DFT results

Compound & Space group & Case & Theory & Remark & Result \\
\hline
a Si vacancy near the interface of pseudomorphic Si0.75Ge0.25 on Si(001) & - & 3.4 Å into the Si from interface 1, at a site bonded to 4 Si & TASK & one site in one model; a nearby site is lower; a lower state of another sort isn't counted; the same calculation in HSE06 missed its lab check & effective correlation energy U (charge +1) 0.07 eV; effective correlation energy U (charge 0) 0.61 eV; effective correlation energy U (charge -1) 0.06 eV \\
ZrCp(NMe2)3 adsorbed on bare Si(100), with buckled dimers (p(2×2)) & - & 0.85 intact molecules per nm² & ωB97M-V//r2SCAN+rVV10 & the same calculation in r2SCAN+rVV10 missed its lab check; partly dissociated, with a bond stretched by over 18% & adsorption energy (negative if bound) -4.00 eV \\
V_O–N complex near the a-HfO$_2$/a-In$_3$GaZn$_2$O$_8$ interface & - & at a depth of 0.1 Å in amorphous HfO$_2$ from interface 1 & r²SCAN & one site in one model; the same calculation in HSE06 missed its lab check & transition level above valence band of amorphous In3GaZn2O8 (+1/-1) 0.86 eV \\
unsupported ultrathin film of alpha-phase Al$_2$O$_3$ (corundum, R$\bar{3}$c) consisting of 6 cation layers parallel to (11$\bar{2}$0) & - & 4 adsorbed HF per face per 36 Å² surface unit cell, indices based on a 4.8 × 4.8 × 13.0 Å unit cell & LDA on r2SCAN+rVV10 geometries & not checked against measurements; some molecules are loosely bound and turn easily; sensitive to the arrangement of H & magnitude of the difference between its faces' vacuum levels 0.01 eV \\
electron-induced heterolytic cleavage SeO$_2$Br → SeOBr⁺ + O⁻ in the gas phase & - & - & CCSD(T)//ωB97X-D3(BJ) & not checked against measurements & thermochemical threshold energy at 0 K 10.35 eV \\
tetragonal Al3 Hf1 & I4/mmm & substitutional Hf on the Al sublattice paired with a single Al vacancy, tetragonal D0_22-ordered, space group I4/mmm (No. 139) & PBEsol + transition-state theory with r2SCAN vibrations & the same calculation in r2SCAN missed its lab check on diffusion in compounds; its lowest form is Hf vacancy plus 2 × Hf on Al's site & log10 of the defect's own diffusion coefficient in cm²/s at 300 °C (in the basal plane) -17.3 \\
electron-induced heterolytic cleavage TaHCl$_3$ → TaHCl$_2$⁺ + Cl⁻ in the gas phase & - & - & B2GP-PLYP-D3(BJ)//ωB97X-D3(BJ) & not checked against measurements & thermochemical threshold energy at 0 K 8.88 eV \\
HfO$_2$ (amorphous, bare surface) & - & MoO2Cl2 adsorbed, 1.19 nm² periodic slab, gas held at 10 Pa & transition-state theory on r2SCAN+rVV10 & one patch of a glass that a learned potential made & log10 of the equilibrium fractional coverage by the intact molecule, ignoring reactions (250 °C) 0.0 \\
freestanding monolayer 2H-MoSe$_2$ with SH at the Se site & - & - & HSE & not checked against measurements & formation energy when neutral (from α-S, H2 gas and solid Se) 1.04 eV \\
hexagonal Au2 Nb1 & P6/mmm & at the r2SCAN equilibrium geometry & r²SCAN & the lattice has imaginary phonons at 295 K in one or more functionals & product ρλ of resistivity and mean free path (constant mean free path, along a) 30.4 ×10⁻¹⁶ Ω m²; product ρλ of resistivity and mean free path (constant mean free path, along c) 9.37 ×10⁻¹⁶ Ω m²; product ρλ of resistivity and mean free path (constant mean free path, from the conductivity's mean over directions) 17.4 ×10⁻¹⁶ Ω m² \\
gas-phase ion-pair formation e⁻ + AlMe(OMe)2 → AlMe(OMe)⁺ + OCH3⁻ + e⁻ & - & - & CCSD(T)//ωB97X-D3(BJ) & not checked against measurements & thermochemical threshold energy at 0 K 9.85 eV \\
the gas-phase reaction Al(C2H5)F2 → AlF2 + C2H5 & - & - & optB88-vdW//PBE0-D3(BJ) & not checked against measurements & reaction enthalpy at 298 K 304.9 kJ/mol \\
α-cristobalite SiO$_2$(101) slab with single (Q3) silanols at a coverage of 4.9 nm⁻² & - & Mo atom (in Cl3H3MoN2; bonded to N and 3 Cl, and to O of the surface) of the adsorbed product of the step O-MoCl4* + N2H4 → O-MoCl3(NHNH2)* + HCl (earlier: MoCl5 binds at O-H and loses Cl as HCl), adsorbate coverage of 0.61 per nm² & HSE06 ΔSCF on r2SCAN+rVV10 geometries & not checked against measurements; the product may have lower forms; about the mean of a spin-split line; functionals disagree widely; less sure for a transition metal in a compound & core-level Mo 3d5/2 binding-energy shift (relative to Mo bonded to 6 C in gaseous hexacarbonylmolybdenum) 2.75 eV \\
reaction of [SiH$_2$(OH)(BH$_3$)]⁻ with H$_2$O in water to give [BH$_4$]⁻ and SiH$_2$(OH)$_2$ & - & in pure water, 1 M undissociated molecules, continuum solvation only & ωB97M-V/C-PCM//B3LYP-D4 & checked against only a few measurements & Gibbs energy of reaction at 25 °C -100.9 kJ/mol \\
the reaction CpH* → (Cp)* + H* on Al/Ni-terminated NiAl(110) & - & - & RPBE//rev-vdW-DF2 & not checked against measurements & reaction energy (each species adsorbed separately) -0.10 eV \\
half-monolayer (2×1) phase of O in triply coordinated sites on Mo(110) & - & O atom (bonded to C and Al, and to 2 Mo of the surface) of intact adsorbed AlMe2(OiPr), adsorbate coverage of 0.89 per nm² & r2SCAN on r2SCAN+rVV10 geometries & at best metastable, as a reacted form is lower & Bader charge of O (ground state) -1.29 e; Bader charge of O (with the core hole, counting its charge) -0.80 e; adsorbate's gain of Bader electrons with the core hole (which overstates the charge transfer) 0.38 \\
clean W(110) surface & - & reaction ZrCl4 → ZrCl3* + Cl* at a full inhibitor layer of butanethiol (bound by BuSH → C4H9* + S* + ½ H2; 2.7 per nm²), in-plane cell area 1.48 nm² & rev-vdW-DF2//r2SCAN+rVV10 & not checked against measurements; the inhibitors move aside, over an unknown barrier; the top may be a constrained point on the way into the layer & transition-state energy (relative to the separated reactants) -0.06 eV \\
Sc3RhC4 & Immm & r2SCAN structure, axes a < b < c & r2SCAN + Boltzmann transport with a constant mean free path & this method missed its lab check; the lattice has imaginary phonons at 295 K in one or more functionals; so anisotropic that a polycrystal's value can lie far from the mean & apparent carrier density from the size of the mean Hall coefficient at 295 K 2.97 ×10²² cm⁻³; Hall mobility at 295 K per nm of mean free path 1.18 cm²/(V s) \\
amorphous Ga-Zn-O with Ga:Zn = 1:1 & - & O atom (bonded to 3 Ga and 1 Zn; to 2 Ga and 1 Zn without the defect; 3.52 Å from the defect) at interstitial H (charge -1; as a hydroxyl; nearest metals Ga at 2.4 Å, Zn at 2.4 Å, Ga at 2.7 Å, Ga at 2.8 Å and Ga at 2.8 Å) & LAK on r2SCAN geometries & such values missed their lab check; a learned potential made the glass; metals trap two of the electrons, and in HSE06 such forms are almost never as stable as charge +1; includes a lasting rearrangement of the glass; the sign means little, as η is near 1 & quadrupole coupling C_Q of ¹⁷O 2.74 MHz \\
amorphous InGaZnO$_4$ (a-InGaZnO$_4$) & - & O atom (bonded to 2 Ga and 1 Zn; 3.13 Å from the defect) at an O vacancy holding one H (charge +1; as H on metal; the missing O was bonded to 1 Ga and 2 Zn; nearest metals Zn at 1.8 Å, Zn at 2.6 Å, Ga at 3.5 Å, Zn at 3.6 Å and Zn at 3.6 Å) & HSE06 on r2SCAN geometries & such values missed their lab check; a learned potential made the glass; includes a lasting rearrangement of the glass; the sign means little, as η is near 1 & quadrupole coupling C_Q of ¹⁷O 4.44 MHz \\
the gas-phase reaction SiMe(OMe)3 + HF → SiMeF(OMe)2 + MeOH & - & - & CCSD(T)//PBE0-D3(BJ) & not checked against measurements & reaction enthalpy at 298 K -41.0 kJ/mol \\
bare NiSi(010), in the setting Pnma, whose b is the shortest axis & - & Cl atom (in Cl2HSi; bonded to Si) of reacted SiHCl3 (split into Cl2HSi (on Ni and Si) and Cl (on Si)), coverage 0.89 per nm² & PBEsol ΔSCF on r2SCAN+rVV10 geometries & its lab check passed, but had no case like this; the thin slab distorts; the surface is metastable, as it has a lower form; other products may be lower & core-level Cl 2p3/2 binding energy (from the Fermi level, calibrated to one measured line) 199.48 eV \\
a 2-atom Sb cluster on monolayer WS2 & - & unreacted with the surface & HSE06+D3(BJ)//r2SCAN+rVV10 & the same calculation in r2SCAN+rVV10 missed its lab check & energy of the heaped or upright form less the flat-lying form 0.18 eV \\
gas-phase reaction ZnMe(iPr) → ZnHMe + propene & - & - & transition-state theory on CCSD(T)//PBE0-D3(BJ) & not checked against measurements & log10 of the high-pressure rate constant in s⁻¹ (200 °C) -8.1; log10 of the high-pressure rate constant in s⁻¹ (300 °C) -4.3; log10 of the high-pressure rate constant in s⁻¹ (400 °C) -1.7 \\
wurtzite AlN with 12.5% Sr and 12.5% Sn on the cation sublattice & - & zero external stress, random alloy modelled by one Al$_{36}$Sr$_6$Sn$_6$N$_{48}$ SQS, no domain walls & r2SCAN+rVV10 & not checked against measurements & elastic constant C11 290 GPa; elastic constant C12 122 GPa; elastic constant C13 99 GPa; elastic constant C33 290 GPa; elastic constant C44 82 GPa \\
RP Sr$_2$TiO$_4$ & - & (001) film at +3% biaxial strain, space group Fmm2 & G0W0@PBEsol on r2SCAN+rVV10 geometries & not checked against measurements; functionals give different space groups & calculated band gap 4.2 eV \\
cubic Al1 Ru1 & Pm$\bar{3}$m & F bound to the Ru vacancy, F coordination: 2 Al + 2 Ru, vacancy E$_f$ included, F ref.: HF with H$_2$ evolved, Ru ref.: pure element & RPBE on rescaled r2SCAN geometries & not checked against measurements & solution energy (without zero-point energy) 2.73 eV; solution energy (with zero-point energy from r2SCAN) 2.66 eV \\
gaseous ZnEt(OSiMe3) & - & name: ethyl(trimethylsiloxo)zinc & r2SCAN-D4//ωB97X-D3(BJ) & not checked against measurements; the ion is at best metastable & adiabatic electron affinity 0.08 eV; anion vertical detachment energy 1.16 eV \\
MoCl$_4$ + Cl⁺ + 2e⁻ channel in the electron ionization of gas-phase MoCl$_5$ & - & - & r2SCAN-D4//ωB97X-D3(BJ) & not checked against measurements & thermochemical threshold energy at 0 K 15.10 eV \\
M-phase (P21/c) ZrO$_2$ (010) film with 6 layers of metal ions and vacuum on both sides & - & 1 H$_2$O(ads) per side per cell, cell area 27 Å² & PBEsol on r2SCAN+rVV10 geometries & the same calculation in r2SCAN+rVV10 missed its lab check & surface energy (mean of both faces, relative to the crystal and free H2O at 0 K) 0.6 J/m2; energy change from the bare film (per H2O taken up, negative if favorable) -1.263 eV \\
pair of neutral O and Mo atoms in vacuum & - & lowest state found, referenced to the free atoms & scalar-relativistic ωB97M-V & not checked against measurements & interaction energy (1 Å apart) 34.11 eV; interaction energy (1.1 Å apart) 16.95 eV; interaction energy (1.2 Å apart) 6.777 eV; interaction energy (1.3 Å apart) 0.749 eV; interaction energy (1.4 Å apart) -2.680 eV; interaction energy (1.5 Å apart) -4.307 eV \\
NiCl$_2$(10$\bar{1}$4) & - & reaction Ni(PMe3)* + 2 Cl* → Ni vacancy + NiCl2(PMe3)(g) at a top Ni atom (originally bonded to 5 Cl), 1.44 nm² slab cell & r2SCAN+rVV10 & not checked against measurements; a structure isn't fully relaxed; another spin state is close in energy & desorption energy of the etch product 3.34 eV \\